Simulation summary

GdYSc₂O₆ in #31 was studied in PBEsol, where its aggregate compressional wave velocity V_P equals 7.011 km/s, its polycrystalline transverse sound velocity equals 3.809 km/s, its Debye characteristic temperature from elastic data equals 550.0 K and its hole effective mass m_h* harmonically averaged over directions equals 0.990 m_0.
A neutral Sn-on-Ge antisite (site 3 of 4) in SnGeTe2 in Cm (48-atom cell) was studied in N12, where its theoretical largest spacing between adjacent energy levels near the Fermi level equals 0.290 eV and its theoretical energy of the lowest unoccupied state relative to the highest occupied state equals 0.290 eV.
a MgScCu₂Ga₂(112̄0) slab in #164 (d_slab = 10.6 Å) was studied in PBEsol, where its γ_surf equals 1.5 J/m².
Within r2SCAN50, As substituting for N (site 1 of 3) in Ba5CrN5 in C2/m (1 in 20) is found to have a theoretical energy of the lowest unoccupied state relative to the highest occupied state of 1.966 eV.
A neutral vacant lanthanum site (VLa) in La₂NiZnO₆ in #12 (supercell size: 40 atoms) was studied in HSE06 (remark: doubtful), where its theoretical largest spacing between adjacent energy levels near the Fermi level equals 0.610 eV and its M_tot per cell equals 3 μB.
CoPtNiAl₃ in #123 was studied in optPBE-vdW, where its electronic DOS in a window of about ±0.4 eV centered on the Fermi energy equals 0.444 states/eV per atom.
a Pu(100) slab in #70 (d_slab = 9.6 Å) was studied in PBEsol, where its electronic DOS in a window of about ±0.2 eV centered on the Fermi energy equals 3.186 states/eV per atom.
a SrZn₂F₆(112̄0) slab in #162 (d_slab = 10.6 Å) was studied in r2SCAN, where its γ_surf equals 0.6 J/m².
a Cs₂Se(010) slab in #43 (d_slab = 4.8 Å) was studied in HSE06, where its theoretical E_g (direct) equals 2.520 eV.
Within r2SCAN+SOC, the (11-20) surface of IrRhZn4Si2 in P-6m2 (6.0 Å film) (remark: doubtful: it includes the strain energy of another functional's geometry) is found to have a γ_surf of 1.6 J/m².
A sulfur dopant on an oxygen site (SO) in AcOH in #166 (1 of 8 replaced) was studied in HISS, where its theoretical largest spacing between adjacent energy levels near the Fermi level equals 4.341 eV and its theoretical energy of the lowest unoccupied state relative to the highest occupied state equals 4.341 eV.
a Ba₂PdGe(112̄0) slab in #160 (d_slab = 9.0 Å) was studied in HISS (remark: doubtful: it includes the strain energy of another functional's geometry), where its γ_surf equals 0.5 J/m².